| crystal | symmetry | system | method | remark | result | measured |
|---|---|---|---|---|---|---|
| titanium oxybromide | Pmmn, #59 | two-dimensional crystal, 1L | r2SCAN+rVV10 | - | electron work function 4.83 eV | - |
| SnBi2S3 | Immm | - | SCAN | doubtful: it includes the strain energy of another functional's geometry | formation energy from the elements -0.14 eV per atom | - |
| Sc4S3Se3 | - | neutral S vacancy (3-fold site) in a sheet, 20-atom cell, from the pure elements | WC | doubtful: it includes the strain energy of another functional's geometry | formation energy 4.01 eV | - |
| cubic gallium arsenide(110) slab | - | film thickness 16.3 Å | HSE06@PBE | - | calculated band gap 1.31 eV | bulk GaAs (F-43m): band gap 1.43 eV (bulk) |